r2SCAN+rVV10 run on short-circuited Al(111)/wurtzite AlN(0001)/Al(111) capacitor, 10 cation planes in the film, lattice mismatch taken up by straining the fcc aluminum, sharp-interface monodomain model (remark: not checked against measurements) finished: mean bulk cation–anion polar displacement along the out-of-plane direction = 0.59 Å
r2SCAN+rVV10 run on wurtzite-phase AlN (0001) layer between two grounded O-terminated IrO₂ (101) contacts, monodomain film of 8 cation layers, rutile IrO₂ electrodes strained to the film lattice (remark: not checked against measurements) finished: mean bulk cation–anion polar displacement along the out-of-plane direction = 0.59 Å
r2SCAN+rVV10 run on wurtzite-structured Al₀.₆₇Sc₀.₃₃N(0001) thin film with hafnium (0001) top and bottom electrodes shorted together, 8-cation-layer film, minority cations ordered in zigzag chains, hcp-Hf electrodes strained to the film lattice, monodomain (remark: not checked against measurements) finished: mean bulk cation–anion polar displacement along the out-of-plane direction = 0.50 Å
r2SCAN+rVV10 run on ferroelectric o-phase (Pca21) ZrO₂ (001) layer between two grounded W (110) contacts, body-centred cubic W strained onto a film of 6 cation planes, atomically abrupt contacts, single-domain state, zero of polarisation at cubic fluorite (remark: not checked against measurements) finished: mean bulk cation–anion polar displacement along the out-of-plane direction = 0.29 Å
r2SCAN+rVV10 run on wurtzite-phase Al₀.₆₇Sc₀.₃₃N (0001) layer between two grounded C-terminated TiC (111) contacts, single-domain film of 8 cation layers, zigzag-chain ordering of the minority cation, NaCl-type TiC coherently strained to the film (remark: not checked against measurements) finished: mean bulk cation–anion polar displacement along the out-of-plane direction = 0.50 Å
r2SCAN+rVV10 run on shorted capacitor of wurtzite Al0.67Sc0.33N (0001) on Ti-ended TiN(111) and under Ru(0001), 8 cation planes thick, ordered alloy with zigzag chains of the rarer cation, rock-salt TiN and hcp Ru strained to fit the film, abrupt single-domain model, polarized toward the top interface (remark: not checked against measurements) finished: mean bulk cation–anion polar displacement along the out-of-plane direction = 0.50 Å
r2SCAN+rVV10 run on short-circuited Pt(111)/wurtzite Al₀.₆₇Sc₀.₃₃N(0001)/Pt(111) capacitor, 8 cation planes thick, ordered alloy with zigzag chains of the rarer cation, fcc Pt strained to fit the film, abrupt single-domain model, with 2/3 N added for each outermost cation at its top interface, polarized away from the top interface (remark: not checked against measurements) finished: mean bulk cation–anion polar displacement along the out-of-plane direction = 0.50 Å
r2SCAN+rVV10 run on wurtzite-phase ZnO (0001) layer between two grounded N-terminated NbN (111) contacts, 8 cation layers thick, rock-salt NbN strained to match the film, abrupt interfaces, single domain (remark: not checked against measurements) finished: mean bulk cation–anion polar displacement along the out-of-plane direction = 0.63 Å
r2SCAN+rVV10 run on ferroelectric o-phase (Pca21) ZrO₂ (001) layer between two grounded Mo (110) contacts, 4 cation planes thick, bcc Mo strained to fit the film, abrupt single-domain model, polarization counted from cubic fluorite, polarity named as it started (remark: not checked against measurements) finished: mean bulk cation–anion polar displacement along the out-of-plane direction = 0.29 Å
r2SCAN+rVV10 run on wurtzite-phase Al₀.₆₇Sc₀.₃₃N (0001) layer between two grounded N-terminated HfN (111) contacts, 8-cation-layer film, minority cations ordered in zigzag chains, NaCl-type HfN electrodes strained to the film's lattice, monodomain, sharp interfaces (remark: not checked against measurements) finished: mean bulk cation–anion polar displacement along the out-of-plane direction = 0.50 Å
r2SCAN+rVV10 run on short-circuited Al(111)/wurtzite Al₀.₆₇Sc₀.₃₃N(0001)/Al(111) capacitor, 8 cation planes thick, ordered alloy with zigzag chains of the rarer cation, fcc Al strained to fit the film, abrupt single-domain model, with 1/3 N removed and 1/3 O added for each outermost cation at its top interface, polarized toward the top interface (remark: not checked against measurements) finished: mean bulk cation–anion polar displacement along the out-of-plane direction = 0.50 Å
r2SCAN+rVV10 run on short-circuited RuO₂(100)/ZrO₂(001)/RuO₂(100) capacitor with a polar Pca2_1 film and O-terminated electrodes, 8 cation planes thick, rutile RuO2 strained to fit the film, abrupt single-domain model, polarization counted from cubic fluorite, polarity named as it started (remark: not checked against measurements) finished: mean bulk cation–anion polar displacement along the out-of-plane direction = 0.29 Å
r2SCAN+rVV10 run on ferroelectric o-phase (Pca21) HfO₂ (001) layer between two grounded Rh (111) contacts, tFE = 8 cation layers, Rh (fcc) strained to the FE, abrupt interfaces, single domain, P referenced to Fm-3m fluorite (remark: not checked against measurements) finished: mean bulk cation–anion polar displacement along the out-of-plane direction = 0.29 Å
r2SCAN+rVV10 run on a shorted capacitor of tetragonal (P4mm) BaTiO3 (001) between Rh-ended RhAl(001) electrodes, 17 cation planes thick, ending in TiO2, CsCl-type RhAl strained to fit the film, abrupt single-domain model (remark: not checked against measurements) finished: mean bulk cation–anion polar displacement along the out-of-plane direction = 0.14 Å
r2SCAN+rVV10 run on wurtzite-phase GaN (0001) layer between two grounded O-terminated RuO₂ (101) contacts, monodomain film of 8 cation layers, rutile RuO₂ electrodes strained to the film lattice (remark: not checked against measurements) finished: mean bulk cation–anion polar displacement along the out-of-plane direction = 0.64 Å
r2SCAN+rVV10 run on short-circuited RuO₂(100)/Hf₀.₅Zr₀.₅O₂(001)/RuO₂(100) capacitor with a polar Pca2_1 film and O-terminated electrodes, 4 cation planes thick, ordered alloy, rutile RuO2 strained to fit the film, abrupt single-domain model, polarization counted from cubic fluorite, polarity named as it started (remark: not checked against measurements) finished: mean bulk cation–anion polar displacement along the out-of-plane direction = 0.29 Å